DFT results

[r2SCAN meta-GGA] tetragonal Zr₄BN in P-4m2, tetragonal: bulk modulus B_0 = 122 GPa
[r2SCAN meta-GGA] MnFe4As4 in I4/m: bulk modulus B_0 = 88 GPa
[r2SCAN meta-GGA] tetragonal CaPdO₂ in P4/mmm, tetragonal: bulk modulus B_0 = 133 GPa
[r2SCAN meta-GGA] monoclinic LaScZr₂S₆ in C2/m, monoclinic: bulk modulus B_0 = 70 GPa